Simulation summary

When LiAlO2 (phase not stated) is measured, the density is 2.55 g/cm³. When lithium aluminate (LiAlO₂) (space group P6₃/mmc) is calculated with GGA-PBEsol, the density is 2.798 g/cm³, the mean distance to the nearest neighbour is 1.799 Å, the lattice constant a is 2.871 Å, the lattice constant c is 10.96 Å and the mean distance from the Li site to its 2 nearest neighbours is 1.757 Å. We ran GGA-PBEsol on ZnAuAlO4 (space group R3m) and found that its density is 7.392 g/cm³, its mean distance to the nearest neighbour is 1.955 Å, its lattice constant a is 3.321 Å, its lattice constant c is 24.94 Å and its mean distance from the Al site to its 5 nearest neighbours is 1.905 Å. As measured, C (P63/mmc) has a density of 2.22 g/cm³ (graphite, true density) and a = 2.47, c = 6.724 Å (2H graphite, X-ray powder diffraction). When graphite (C) (space group P63/mmc) is calculated with rev-vdW-DF2, the density is 2.283 g/cm³, the mean distance to the nearest neighbour is 1.424 Å, the lattice constant a is 2.466 Å, the lattice constant c is 6.639 Å and the shortest distance from C to another atom is 1.424 Å. We ran GGA-PBE on LaBiGa₂O₆ (space group R32) and found that its density is 7.993 g/cm³, its mean distance to the nearest neighbour is 2.081 Å, its lattice constant a is 5.593 Å, its lattice constant c is 13.42 Å and its mean distance from the Ga site to its 6 nearest neighbours is 2.007 Å. When In₂GaSb₃ (space group Imm2) is calculated with GGA-PBEsol, the density is 5.655 g/cm³, the mean distance to the nearest neighbour is 2.709 Å, the lattice constant a is 4.513 Å, the lattice constant b is 13.54 Å, the lattice constant c is 6.387 Å and the mean distance from the Sb site to its 4 nearest neighbours is 2.766 Å. We ran LDA on LaSi6 (space group Cmcm) and found that its density is 4.044 g/cm³, its mean distance to the nearest neighbour is 2.459 Å, its lattice constant c is 11.18 Å and its mean distance from the La site to its 18 nearest neighbours is 3.312 Å. When NaAg (space group Fd3̄m) is calculated with GGA-PBE, the density is 4.978 g/cm³, the mean distance to the nearest neighbour is 3.049 Å, the lattice constant a is 7.042 Å and the mean distance from the Ag site to its 8 nearest neighbours is 3.049 Å. As measured, SrZrO3 (Pnma) has a density of 5.48 g/cm³. When strontium zirconate (SrZrO₃) (space group P4mm) is calculated with GGA-PBEsol, the density is 5.344 g/cm³, the mean distance to the nearest neighbour is 2.160 Å, the lattice constant a is 4.108 Å, the lattice constant c is 4.177 Å and the mean distance from the Sr site to its 4 nearest neighbours is 2.667 Å. We ran PBE+D3(BJ) on HfSTe (space group P-6m2) and found that its density is 7.639 g/cm³, its mean distance to the nearest neighbour is 2.724 Å, its lattice constant a is 3.612 Å, its lattice constant c is 13.02 Å and its mean distance from the Hf site to its 6 nearest neighbours is 2.724 Å. We ran rVV10 on FeTaSe₄ (space group P6̄m2) (AFM stacking of FM (101̄0) layers) and found that its density is 7.150 g/cm³ and its mean distance to the nearest neighbour is 2.539 Å. In experiments on K2Se3 (Cmc21), the density is 3.31 g/cm³ (directly measured, not X-ray density). We ran GGA-PBEsol on potassium triselenide (K₂Se₃) (space group Pnma) and found that its density is 3.566 g/cm³, its mean distance to the nearest neighbour is 2.758 Å, its lattice constant a is 14.46 Å, its lattice constant b is 9.548 Å, its lattice constant c is 4.253 Å and its mean distance from the Se site to its first shell of neighbours is 2.432 Å. We ran GGA-PBEsol on PdCoSi (space group P6̄2m) and found that its density is 8.755 g/cm³, its mean distance to the nearest neighbour is 2.327 Å, its lattice constant a is 5.951 Å, its lattice constant c is 3.588 Å and its mean distance from the Co site to its 4 nearest neighbours is 2.302 Å. We ran GGA-PBEsol on Hf₃ZrO₈ (space group P1̄) (P1̄ configuration, 46% heteroatomic pairs) and found that its density is 9.182 g/cm³, its mean distance to the nearest neighbour is 2.070 Å, its lattice constant a is 6.680 Å, its lattice constant b is 7.252 Å and its lattice constant c is 7.262 Å. When NiAl₉ (space group P6̄m2) is calculated with r²SCAN, the density is 3.299 g/cm³, the mean distance to the nearest neighbour is 2.696 Å, the lattice constant a is 2.803 Å, the lattice constant c is 22.31 Å and the mean distance from the Al site to its 12 nearest neighbours is 2.798 Å. We ran PBE+D3(BJ) on TePBr (space group P-6m2) and found that its density is 5.590 g/cm³, its mean distance to the nearest neighbour is 2.884 Å, its lattice constant a is 3.538 Å, its lattice constant c is 13.07 Å and its mean distance from the Te site to its 6 nearest neighbours is 3.097 Å. When Pb2BiNbO6 (space group Pmm2) is calculated with GGA-PBEsol, the density is 8.070 g/cm³, the mean distance to the nearest neighbour is 2.078 Å, the lattice constant a is 3.904 Å, the lattice constant b is 7.922 Å, the lattice constant c is 5.405 Å and the mean distance from the Pb site to its 8 nearest neighbours is 2.755 Å.